Computed values

1. NbHf5C6 in C2/m, (010)-oriented surface, 4.9 Å thin film: GGA-PBE mean distance to the closest neighbouring atom 2.237 Å, geometric slab thickness excluding atomic radii 3.127 Å, minimum nearest-neighbour distance 2.229 Å
2. CoLaSi in P4/nmm, (100)-oriented surface, 4.1 Å thin film: GGA-PBE mean distance to the closest neighbouring atom 2.307 Å, geometric slab thickness excluding atomic radii 2.148 Å, minimum nearest-neighbour distance 2.248 Å
3. ZnMgSe2 in R3m, (11-20)-oriented surface, 8.3 Å thin film: GGA-PBE mean distance to the closest neighbouring atom 2.464 Å, geometric slab thickness excluding atomic radii 6.744 Å, minimum nearest-neighbour distance 2.405 Å
4. W2B in I4/mcm, (101)-oriented surface, 9.0 Å thin film: GGA-PBEsol mean distance to the closest neighbouring atom 2.313 Å, geometric slab thickness excluding atomic radii 7.400 Å, minimum nearest-neighbour distance 2.280 Å
5. CrTiC2 in R-3m, (11-20)-oriented surface, 8.8 Å thin film: GGA-PBEsol (remark: doubtful) mean distance to the closest neighbouring atom 1.980 Å, geometric slab thickness excluding atomic radii 7.487 Å, minimum nearest-neighbour distance 1.858 Å
6. Hg2SeTe in R3m, (11-20)-oriented surface, 6.7 Å thin film: GGA-PBEsol mean distance to the closest neighbouring atom 2.659 Å, geometric slab thickness excluding atomic radii 5.017 Å, minimum nearest-neighbour distance 2.596 Å
7. CuO in P63mc, (10-10) surface, 5.3 Å film: GGA-PBEsol mean distance to the closest neighbouring atom 1.818 Å, geometric slab thickness excluding atomic radii 3.781 Å, minimum nearest-neighbour distance 1.815 Å
8. InScY2N4 in R-3m, (11-20)-oriented surface, 5.0 Å thin film: GGA-PBEsol mean distance to the closest neighbouring atom 2.168 Å, geometric slab thickness excluding atomic radii 3.383 Å, minimum nearest-neighbour distance 2.087 Å
9. CoCu in R-3m, (11-20) surface, 7.5 Å film: GGA-PBE mean distance to the closest neighbouring atom 2.413 Å, geometric slab thickness excluding atomic radii 6.269 Å, minimum nearest-neighbour distance 2.338 Å
10. Cd2SeTe in P3m1, (11-20) surface, 8.8 Å film: LDA mean distance to the closest neighbouring atom 2.601 Å, geometric slab thickness excluding atomic radii 7.346 Å, minimum nearest-neighbour distance 2.534 Å
11. Fe3CoPdNi in Cm, (010) surface, 5.4 Å film: GGA-PBEsol mean distance to the closest neighbouring atom 2.406 Å, geometric slab thickness excluding atomic radii 3.890 Å, minimum nearest-neighbour distance 2.359 Å
12. Sn2Pb3S2Se3 in R-3m, (11-20)-oriented surface, 8.6 Å thin film: GGA-PBE mean distance to the closest neighbouring atom 2.763 Å, geometric slab thickness excluding atomic radii 6.623 Å, minimum nearest-neighbour distance 2.648 Å
13. FeB-type HfSi, (100)-oriented surface, 6.9 Å thin film: GGA-PBE mean distance to the closest neighbouring atom 2.547 Å, geometric slab thickness excluding atomic radii 5.249 Å, minimum nearest-neighbour distance 2.438 Å
14. Pd3Pt2 in Immm, (001)-oriented surface, 20.9 Å thin film: GGA-PBE mean distance to the closest neighbouring atom 2.758 Å, geometric slab thickness excluding atomic radii 19.34 Å, minimum nearest-neighbour distance 2.722 Å
15. hexagonal Pt2Si, (10-10)-oriented surface, 11.2 Å thin film: r²SCAN mean distance to the closest neighbouring atom 2.405 Å, geometric slab thickness excluding atomic radii 9.560 Å, minimum nearest-neighbour distance 2.303 Å
16. PbSe in Cmcm, 2D sheet, 1-layer: rev-vdW-DF2 mean distance to the closest neighbouring atom 2.823 Å, out-of-plane distance between the outermost atoms 2.861 Å, cell parameter a 4.375 Å